- MoSSe in P-3m1, 2D sheet, 3L: PBE+D3(BJ) (remark: doubtful) VBM depth below vacuum 5.23 eV
- CuAg4Al in Pm: DFT-LDA (remark: doubtful: it includes the strain energy of another functional's geometry) E_form 0.03 eV atom⁻¹
- Li2Ga2Te3Se in Fmm2: DFT (PBEsol) average distance d_avg from Te to the 4 nearest atoms 2.667 Å
- L12 Pt3Zn in Pm-3m, palladium-on-platinum substitution, substitution level 1/24: DFT (PBEsol) length of lattice vector a 3.874 Å, average of the 12 shortest interatomic distances from the doping site 2.736 Å, relative variation of the volume per atom -0.094 %